First-principles data

Q: What does optB86b-vdW give for a N dopant on an O site (site 2 of 3) in WO3 (P2_1/c) (8.33% N)?
A: The total spin magnetic moment of the cell is 0.998 Bohr magnetons and the maximum spin magnetic moment on a single atom is 0.475 Bohr magnetons.

Task: estimate the HSE06@PBE result for ordered Hf0.5Zr0.5O2(100) (Pmmn) (7.2 Å film).
Answer: calculated energy band gap 5.48 eV

Q: What does SCAN give for a Ta dopant on a Mo site in ordered W0.5Mo0.5Te2 (P-6m2) (1 in 4)?
A: The calculated largest energy gap near the Fermi level is 0.821 eV and the calculated HOMO-LUMO energy gap ΔEHL is 0.000 eV.

Task: estimate the DFT (r2SCAN) result for a S dopant on a Se site in B1 PbSe (1 in 16).
Answer: ΔE_sub 0.03 eV